Simulation summary

| Formula | Space group | Functional | Density of states within about 0.2 eV of the Fermi level [states/eV per atom] |
|---|---|---|---|
| Nb₃Hg | Pm-3n | vdW-DF2 | 1.731 |
| LuZrZn₆ | P-6m2 | r²SCAN+D3(BJ)-ATM | 0.374 |